Simulation summary

MACE-MPA-0 (machine-learned potential) predicts that Sb2GaP2As (P3m1) has a formation energy of 0.0 eV per atom.
DFT-PBE predicts that orthorhombic CoMnAs₂ (No. 31) (under 8 GPa) has a magnetic moment of 0.2 μB per atom.
PBE+D3(BJ) gives trigonal HfSSe (No. 156) a density of 7.008 g/cm³, a mean distance to the nearest neighbour of 2.579 Å, a lattice constant a of 3.657 Å, a lattice constant c of 5.924 Å and a mean distance from the Hf site to its 6 nearest neighbours of 2.601 Å.
DFT-PBEsol predicts that Ta3W2C5 (C2/m) has a density of states within about 0.2 eV of the Fermi level of 0.354 states/eV per atom.
rigid-ion Morse (force field) predicts that trigonal GeSi₃O₈ (No. 143) (under 1.5 GPa) has a volume of 17 Å³ per atom.
DFT-PBE gives cubic SnS₂O₆ (No. 205) an electron effective mass of 0.35 electron masses.
DFT (LDA) gives IrNiSi (F-43m) (on the lattice of CoNiSi) a magnetic moment of 0.0 μB per atom.
DFT-PBE predicts that cubic Fe₃C₄ (No. 227) (lattice parameters set to Fe₃O₄ values) has a density of states within about 0.4 eV of the Fermi level of 0.794 states/eV per atom, a spin polarisation near the Fermi level of 10.46 % and a largest spin moment on one atom of 1.728 μB.
DFT-PBE gives monoclinic HfZrTi₂Se₈ (No. 6) an electron effective mass of 0.43 electron masses.
PET-MAD-S 1.6+D3(BJ) (machine-learned potential) predicts that InSbSeTe2 (R3m) (-4.5% biaxial strain in the (0001) plane, other dimensions held) has an energy relative to the unstrained cell of 39.18 meV/atom and a mean in-plane stress, positive in tension of -5.183 GPa.
DFT-PBE gives orthorhombic Ta₃NbSi₄ (No. 47) a density of states within about 0.2 eV of the Fermi level of 0.590 states/eV per atom.
MACE-MPA-0 (machine-learned potential) predicts that tetragonal WMoO₆ (No. 99) has a lowest optical phonon at the zone centre (negative if imaginary) of -108.9 cm⁻¹.
rev-vdW-DF2 gives hexagonal WPBr (No. 187) a volume of 18 Å³ per atom.
DFT-PBE gives orthorhombic TaNbN₂ (No. 40) ((100) plane strained biaxially by -1.6%) an energy relative to the unstrained cell of 13.89 meV/atom and a mean in-plane stress, positive in tension of -12.91 GPa.
DFT-r2SCAN predicts that tetragonal AgAuO (No. 123) (under 2.5 GPa) has a volume of 16 Å³ per atom.
MACE-MPA-0 (machine-learned potential) predicts that Ag2CoSn (Pmm2) has a lowest optical phonon at the zone centre (negative if imaginary) of 51.78 cm⁻¹.